DFT results

* Ru$_3$Nb [P6$_3$/mmc, no. 194], (0001) surface, film thickness 8.7 Å: HSEsol (remark: doubtful: it includes the strain energy of another functional's geometry) surface energy 2.53 J/m²
* Pt$_3$PdCoFe$_5$ [Pmm2, no. 25]: PBEsol density of states within about 0.4 eV of the Fermi level 0.908 states/eV per atom, spin polarisation near the Fermi level -35.81 %, largest spin moment on one atom 2.926 μB, energy of mixing from Fe5CoPt4 and Fe5CoPd4 in the Pmmm structure -4.421 meV/atom
* IrFe$_3$Si$_4$ [R3, no. 146]: PBEsol+DMFT largest lasting moment of a d shell in the paramagnet 0.481 μB, largest instantaneous moment of a d shell 1.673 μB
* Ti$_3$HfC$_2$N$_2$ [R3m, no. 160]: MACE-MPA-0 (machine-learned potential) shear modulus (Hill average) 186.7 GPa, Young's modulus (Hill average) 456.8 GPa, elastic constant C11 512.2 GPa, elastic constant C12 140.8 GPa, elastic constant C13 165.7 GPa, elastic constant C33 506.6 GPa